Simulation summary

crystal	space group	functional	reflectance (λ = 450 nm) [%]	reflectance (λ = 550 nm) [%]	reflectance (λ = 633 nm) [%]	reflectance (λ = 650 nm) [%]
hexagonal CuMg2Se3	P6_3/mcm	r2SCAN	13	10	12	13
tetragonal Hg2GePo4	I-4	r2SCAN+rVV10	44	48	46	45
La3Au2In4	C2/m	r2SCAN	52	55	56	55
orthorhombic LaNiAg2	Cmcm	r2SCAN	48	53	55	55
hexagonal PrNi4B	P6/mmm	r2SCAN	55	61	63	63
rhombohedral Sr3Cu2Ga7	R-3m	r2SCAN	59	65	66	67
orthorhombic Th5AsS4	Immm	r2SCAN	24	65	75	76
hexagonal YMgPd2As2	P6_3/mmc	r2SCAN	38	36	35	35
tetragonal ScTiCu4Zn2	P4/mmm	r2SCAN	38	41	48	50
orthorhombic Ni2TeSe	Amm2	r2SCAN	45	57	58	59
Sr2Pd6Si	R-3m	r2SCAN	52	50	52	53
orthorhombic LaCu6Ga6	Immm	r2SCAN	62	67	64	63
ZrVPd6	P4/mmm	r2SCAN	66	63	60	60
orthorhombic Th2NiB10	Pbam	r2SCAN	36	33	47	48
BaSr5In6	Cmmm	r2SCAN	63	58	58	60
orthorhombic SrCa2Au3	Cmmm	r2SCAN	34	35	61	65
tetragonal Fe2MnGa	I4/mmm	r2SCAN	48	51	60	61
tetragonal RhPd6Cu	P4/mmm	r2SCAN	67	71	73	73
TiPdP	P-62m	r2SCAN	46	52	52	51
AgZn8Ga2	C2/m	r2SCAN	78	81	82	82
α-dicobalt silicide	-	r2SCAN	50	55	58	58
monoclinic Sr3Au2P4	C2/m	r2SCAN	36	37	40	41
SmCoAsO	P4/nmm	r2SCAN	33	36	40	42
tetragonal ErB2C2	P4/mbm	r2SCAN	21	25	47	47
YScAs	I4/mmm	r2SCAN	33	31	38	39
orthorhombic Ti3AuO	Cmcm	r2SCAN	54	55	59	59
tetragonal LaYRh4Si4	P4/mmm	r2SCAN	42	49	52	53
hexagonal ZrCuGa	P6_3/mmc	r2SCAN	49	52	55	55
tetragonal MgTaSn	P4/nmm	r2SCAN	45	48	48	47
monoclinic Sr2PtAu2	C2/m	r2SCAN	42	41	39	39
tetragonal AuTl2	I4/mcm	r2SCAN	69	67	67	67
La3AlC	Pm-3m	r2SCAN	47	50	57	58